Calculated properties

α-quartz SiO$_{2}$, $\mathrm{Na_{i}}$ defect, charge 0, spin 1/2, about C1 symmetry, nucleus: O with 2 Si at 1.60 to 1.71 Å and 1 Na at 2.34 Å, 1.71 Å from the atom with the most spin by DD-PBE0 on HSE06 geometries (remark: this charge is never the stable one) → isotropic ¹⁷O hyperfine coupling a -21.9 MHz, axial ¹⁷O hyperfine coupling b (A∥ = a + 2b) -2.69 MHz, quadrupole coupling eQVzz/h of ¹⁷O -5.44 MHz, net spin on the atom (in its Voronoi cell) 0.020 electrons